Within r2SCAN+rVV10, the band of the Ge-O stretch of OH bonded to Ge (mixed with the torsion of OH bonded to Ge; one mode per cell) at the reacting site after the step Ge-O-H* + HfCl4 → Ge-O-HfCl3* + HCl (earlier: GeCl4 binds at O-H and loses Cl as HCl, then H2O replaces the grafted group's Cl with OH, releasing HCl (three times)) on α-cristobalite SiO2(101) with 4.9 single silanols per nm² (1.6 nm² cell) (remark: the product may have lower forms) is found to have an avg. bond length (stretching bonds) of 1.737 Å and an interatomic force constant along the bond axis, from the Cartesian Hessian of 25.8 eV/Å².

Within r2SCAN on HSE06 geometries, Zr incorporated on the Hf sublattice complexed with a vacancy on the O sublattice in ferroelectric orthorhombic hafnium oxide (charge +1, spin 1/2, on the O site with 3 Hf at a mean 2.10 Å, about C1 symmetry, nucleus: O with 3 Hf at 2.05 to 2.14 Å, 3.2 Å from the atom with the most spin) (remark: the electron may be partly the host's own; in a test radical the isotropic part was over 25% off the all-electron value) is found to have a ¹⁷O A_iso of -14.2 MHz and an A_dip(¹⁷O) (A∥ = A_iso + 2A_dip) of -4.17 MHz.